Simulation summary

Calculations on In4NSb3 in Pmm2 with r²SCAN yield a density of states within about 0.4 eV of the Fermi level of 0.139 states/eV per atom and a highest zone-centre vibration of the computed cell of 474.2 cm⁻¹.

With HSE, we obtain for Zr3AgAu5Al3 in Imm2 a density of states within about 0.4 eV of the Fermi level of 0.272 states/eV per atom.

Calculations on Ti7MnGe4 in C2/m (+1.6% biaxial strain in the (001) plane) with r²SCAN yield a density of states within about 0.4 eV of the Fermi level of 0.711 states/eV per atom, an energy relative to the unstrained cell of 8.471 meV/atom and a mean in-plane stress, positive in tension of 5.231 GPa.

With LDA, we obtain for In4Al2NSb5 in Pm, monoclinic a density of states within about 0.4 eV of the Fermi level of 0.171 states/eV per atom.

With optB88-vdW, we obtain for CrCu3Se4 in P-43m a density of states within about 0.4 eV of the Fermi level of 0.333 states/eV per atom, a spin polarisation near the Fermi level of 85.46 % and a largest spin moment on one atom of 1.311 μB.

With revTPSS, we obtain for GeSn2 in P3m1, trigonal (uniaxial strain ∥ [0001]: +3%) a density of states within about 0.4 eV of the Fermi level of 0.156 states/eV per atom.

Calculations on Mn2Fe2InGa3 in Fmmm, orthorhombic with MS-PBEl (remark: not the ground state) yield a density of states within about 0.4 eV of the Fermi level of 0.509 states/eV per atom, a spin polarisation near the Fermi level of -20.47 % and a largest spin moment on one atom of 2.933 μB.

With TM, we obtain for Mn4Co4BiSb3 in P-43m (on the lattice of Mn4Rh4BiSb3) (remark: doubtful) a density of states within about 0.4 eV of the Fermi level of 0.744 states/eV per atom, a spin polarisation near the Fermi level of 48.86 % and a largest spin moment on one atom of 3.715 μB.

Calculations on V4Pd in Fmmm, orthorhombic with r²SCAN yield a density of states within about 0.4 eV of the Fermi level of 1.231 states/eV per atom.

Calculations on Nb2Mo in P4/mmm, tetragonal with r²SCAN yield a density of states within about 0.4 eV of the Fermi level of 0.936 states/eV per atom and a highest zone-centre vibration of the computed cell of 251.4 cm⁻¹.

Calculations on Sn2ZrSe5Te in Cm, monoclinic with vdW-DF-cx yield a density of states within about 0.4 eV of the Fermi level of 0.376 states/eV per atom.

Calculations on Cr3Mo2WB6 in C2, monoclinic with MS0 yield a density of states within about 0.4 eV of the Fermi level of 0.471 states/eV per atom.

With HSE, we obtain for AuSn2Bi in C2/m, monoclinic a density of states within about 0.4 eV of the Fermi level of 0.445 states/eV per atom.

Calculations on Cr2Ni3Pt3 in Fmmm, orthorhombic with v2-sregTM yield a density of states within about 0.4 eV of the Fermi level of 1.111 states/eV per atom, a spin polarisation near the Fermi level of 66.81 % and a largest spin moment on one atom of 2.753 μB.

With WC, we obtain for ScPt2Zn in Fmmm, orthorhombic a density of states within about 0.4 eV of the Fermi level of 0.312 states/eV per atom.

Calculations on Sc2AlGa in Amm2 with GGA-PBEsol yield a density of states within about 0.4 eV of the Fermi level of 0.933 states/eV per atom and a highest zone-centre vibration of the computed cell of 329.8 cm⁻¹.

With r2SCAN+SOC, we obtain for Ba6NaCd2In3 in Immm, orthorhombic (ε_biax = +2% in the (010) plane) a density of states within about 0.4 eV of the Fermi level of 0.798 states/eV per atom, an energy relative to the unstrained cell of 3.162 meV/atom and a mean in-plane stress, positive in tension of 0.631 GPa.

With LDA, we obtain for AgMg4Zn in Cmmm, orthorhombic a density of states within about 0.4 eV of the Fermi level of 0.310 states/eV per atom.

Calculations on BaCaMo4O8 in Amm2, orthorhombic (uniaxial strain ∥ [001]: +1.2%) with r²SCAN yield a density of states within about 0.4 eV of the Fermi level of 0.303 states/eV per atom.

Calculations on ZrSc7Bi4 in I-42m, tetragonal with WC yield a density of states within about 0.4 eV of the Fermi level of 0.919 states/eV per atom.

Calculations on Cd3HgSb4As4 in R3m, rhombohedral with r2SCAN-L yield a density of states within about 0.4 eV of the Fermi level of 0.357 states/eV per atom.

Calculations on CdGe2 in R-3m with HSE yield a density of states within about 0.4 eV of the Fermi level of 0.258 states/eV per atom.

With WC, we obtain for AuSn in I4/mmm, tetragonal a density of states within about 0.4 eV of the Fermi level of 0.451 states/eV per atom.

With HSE, we obtain for Ir4PdAuZn6 in I4/mmm, tetragonal (+2% axial strain along [001] at fixed cross-section) a density of states within about 0.4 eV of the Fermi level of 0.286 states/eV per atom, an energy relative to the unstrained cell of 4.359 meV/atom and a uniaxial stress, positive in tension of 4.754 GPa.